| Crystal | Symmetry | Case | Method | Remark | Result |
|---|---|---|---|---|---|
| MoSeTe | P6₃mc | at 8 GPa | rev-vdW-DF2 | - | volume 20.2 Å³ per atom |
| Cd₃Pb₃Se₂Te₄ | P3m1 | - | PET-MAD-S 1.6 (machine-learned potential) | - | formation energy -0.47 eV per atom |
| ordered Si₀.₅Ge₀.₂Sn₀.₃ | Cm | (001) plane strained biaxially by +3% | PET-OMat-S (machine-learned potential) | - | energy relative to the unstrained cell 14.15 meV/atom; mean in-plane stress, positive in tension 2.891 GPa |
| TiSeTe | - | sheet | GGA-PBE | doubtful | electron affinity 5.19 eV |